Computed values

- interstitial O near the interface of amorphous SiO2 on amorphous InGaZnO4, 1.6 Å into the amorphous SiO2 from interface 2, bonded to 2 O at charge +2, bonded to 2 Si at charge -2: r2SCAN (remark: one site in one model; shallow levels aren't counted; the defect moves or rebonds away from this site) stable charge with the Fermi level at the VBM of amorphous InGaZnO4 0.00 e, stable charge with the Fermi level at the CBM of amorphous InGaZnO4 -2 e
- O vacancy with added N near the amorphous Al2O3/amorphous InGaZnO4 interface, 0.6 Å from interface 1 on the amorphous Al2O3 side: r2SCAN (remark: one site in one model; shallow levels aren't counted; includes a wider rearrangement of the stack) stable charge with the Fermi level at the VBM of amorphous InGaZnO4 3 e, stable charge with the Fermi level at the CBM of amorphous InGaZnO4 -1 e